First-principles data

In2GeS4 (#12) by a search for surface states (r2SCAN) → computed extent of unoccupied surface states into the band gap 0.00 eV, computed band gap narrowing due to occupied surface states 0.00 eV, computed total in-gap energy width of surface states 0.00 eV
copper indium aluminum selenide Cu2InAlSe4 (#82) by a search for surface states (r2SCAN) (remark: may differ on a face or cut of like energy) → computed extent of unoccupied surface states into the band gap 0.00 eV, computed band gap narrowing due to occupied surface states 0.00 eV, computed total in-gap energy width of surface states 0.00 eV